First-principles data

At the DFT (r2SCAN) level, Ga4S4TeSe (Imm2) shows a cell volume per atom of 25 Å^3/atom.